Simulation summary

* monoclinic K2CeGe2O6 (C2/m): r2SCAN+U K 3p orbital occupancy per atom 6.0, VBM-referenced center of mass of the occupied K 3p partial DOS -12.40 eV, Ce 5d orbital occupancy per atom 1.5, VBM-referenced center of mass of the occupied Ce 5d partial DOS -3.17 eV, Ce 4f orbital occupancy per atom 0.8, VBM-referenced center of mass of the occupied Ce 4f partial DOS -1.82 eV